Computed values

Q: What does RPBE + transition-state theory with a kT/h prefactor give for a Si3≡Si• dangling bond near the Al₂O₃/Si(001) interface (0.9 Å into the Si from interface 1, the upper (001) face of Si against Al2O3, total charge 0, reaction: Si• + HF → Si-F + H) (remark: one path at one site in one model; the released atom ends up bonded, not free; more than one step, with one saddle converged; not checked against measurements)?
A: The log10 of the reverse-reaction rate per second with zero-point vibrational energy correction, 125 °C is 9.4 and the log10 of the reverse-reaction rate per second with zero-point vibrational energy correction, 400 °C is 11.1.

Task: estimate the LDA + Landauer transport result for the B20 CoSi(001) / 7 atomic planes of N-terminated rock-salt TiN(111) / B20 CoSi(001) junction (stack listed bottom to top, 5:12:5 surface unit cells, maximum strain 2.4%, twist between close-packed rows of successive crystals 7° then 7°) (remark: the same calculation in r2SCAN missed its lab check on sharp joins of pure metals; an idealized interface; may not be converged; sensitive to the cell, as the crystal has few channels; its magnetic state is unsure).
Answer: RA of the spin-up channel alone 63.2 fΩ m² and specific resistance, ↓ spin channel only 63.1 fΩ m²

Task: estimate the r2SCAN with HSE06 band edges result for an interstitial C atom (Cᵢ) in wurtzite aluminium nitride (under the most favourable growth conditions for the dopant, Δμ_C = 0 eV relative to the elemental phase) (remark: a lower state may be missing; an unsure finite-size correction; not checked against measurements).
Answer: formation energy at the VBM for charge state +4 0.53 eV and formation energy at the VBM for charge state +3 1.99 eV

Q: What does HSE06-D3(BJ)//r2SCAN+rVV10 give for the reaction O-H* + Ru(EtCp)2 → O-Ru(EtCp)* + EtCpH (Ru(EtCp)2 = bis(ethylcyclopentadienyl)ruthenium) at a full inhibitor layer of butanoic acid (bound by nPrCOOH + OH* → C4H7O2* + H2O; 3.4 per nm²), less one molecule per cell, on amorphous SiO2 with 4.1 OH per nm² (1.45 nm² cell) (remark: not checked against measurements; one patch of a glass that a learned potential made; the slab has a lower form)?
A: The reaction energy before product desorption, relative to the separated reactants is 0.77 eV.

Task: estimate the r2SCAN+rVV10//rev-vdW-DF2 result for the Al(CH₂CHCH₂)Cl₂* fragmentation step giving AlCl₂* + CH₂CHCH₂* on a NiAl(110) slab with an Al/Ni mixed termination (remark: the same calculation in rev-vdW-DF2 missed its lab check).
Answer: reaction barrier measured from the adsorbed reactant 0.24 eV and saddle-point energy with respect to the gaseous reactant -1.84 eV

Task: estimate the PBEsol (partly with r2SCAN force constants) + T-matrix and Boltzmann transport result for Ni on B's site in cubic BAs (F-43m) (charge -1, 2 unpaired electrons, no free-carrier scattering, 1e20 defects/cm³) (remark: the same calculation in r2SCAN missed its lab check on dopants that give free carriers; leaves out scattering by the defect's spin or reorientation; from a small supercell, whose images affect the defect strongly; sensitive to a small gap between the defect's levels).
Answer: mean defect scattering rate of 1.5 THz phonons 56 ns⁻¹, mean defect scattering rate of 2 THz phonons 530 ns⁻¹, mean defect scattering rate of 3 THz phonons 63 ns⁻¹, mean defect scattering rate of 4 THz phonons 120 ns⁻¹, mean defect scattering rate of 6 THz phonons 66 ns⁻¹ and mean defect scattering rate of 8 THz phonons 54 ns⁻¹

Q: What does rev-vdW-DF2 on r2SCAN+rVV10 geometries give for the reaction Si-OH + HF → Si-F + H2O of one molecule with one Si-OH bond in Si₃₆O₇₅H₆ model of amorphous SiO₂ with a 1:6 OH-to-Si ratio (for cleavage of one 1.6 Å bond chosen for its low final-state energy, with attack on Si bound to 4 O and the leaving-group O joining 1 H and 1 Si at 118°) (remark: barely checked against measurements; the glass is a bond-switching model; probably about 0.2 eV too low, to judge by coupled cluster on molecules; the highest of 2 saddles)?
A: The reaction barrier measured from the free molecule and the empty glass is 0.84 eV and the E_TS − E(lowest state of the molecule beside the bond) is 1.05 eV.

Q: What does DFT-HSE06 give for V_O defect in amorphous In-Ga-Zn oxide, In/Ga/Zn = 4/1/1 (mean for 5 oxygen sites, each surrounded by 4 In) (remark: a learned potential made the glass; not checked against measurements; the RPA puts such levels lower in energy; leaves out sites that trap nothing; some of its traps are shallow in r2SCAN, and may ionise in a larger cell)?
A: The CTL (+2/0) depth from the CBM, including any downhill hop at each charge is -0.49 eV.

Task: estimate the r2SCAN with semicore states result for a Zn atom (bonded to 5 O at 1.98 to 2.25 Å) in In-Ga-Zn oxide (amorphous, 1:1:4 metal atomic ratio) (non-defective cell, melt-quench realization 1) (remark: such values missed their lab check; a learned potential made the glass).
Answer: electric quadrupole interaction constant C_Q(⁶⁷Zn) -13.4 MHz

Q: What does HSE06 on r2SCAN+rVV10 geometries give for monolayer α-In₂Se₃ (tetrahedral side up) atop monolayer α-In₂Se₃ (tetrahedral side down) in the AbBcA BaCcB arrangement (biaxial strain ε = -1%, site order: bottom to top, uppercase = anion) (remark: not checked against measurements; a layer's own planes slip at some shifts, so it may keep its form only by symmetry)?
A: The vacuum-aligned VBM (top-side vacuum, at fractional distance 0.26 from Γ to M) is -5.420 eV, the layer-projected weight of the valence band maximum (VBM) on layer 1 from the bottom is 54 %, the layer-projected weight of the valence band maximum (VBM) on layer 2 from the bottom is 46 %, the conduction band minimum at Γ relative to the top vacuum level is -4.018 eV, the contribution of layer 1 from the bottom to the conduction band minimum is 49 % and the contribution of layer 2 from the bottom to the conduction band minimum is 51 %.

Task: estimate the DFT (LDA) result for antipolar orthorhombic (Pbca) ZrO2 with Al on 6.25% of the cation sites, Ga on 6.25% of the cation sites and compensating vacancies on 3.12% of the O sites (stress-free, one quasi-random Zr28Al2Ga2O62 cell) (remark: not checked against measurements).
Answer: smallest pseudocubic lattice constant 4.986 Å, second-longest pseudocubic lattice parameter 5.011 Å and longest cell edge in the pseudocubic setting 5.138 Å

Q: What does LAK on r2SCAN geometries give for an O atom (of a hydroxyl; neighbours Ga at 1.84 Å (which has 4 O), In at 2.13 Å (5 O); H at 1.055 Å; 1.05 Å from the defect) at an O vacancy holding two H (charge +2; as one H on metal and a hydroxyl; the missing O was bonded to 3 In; nearest metals In at 2.0 Å, In at 2.1 Å, In at 2.3 Å, Zn at 3.1 Å and In at 3.2 Å) in InGaZnO₄ in the amorphous phase (remark: such values missed their lab check; a learned potential made the glass)?
A: The ¹⁷O quadrupolar coupling constant C_Q is 5.51 MHz and the η_Q is 0.08.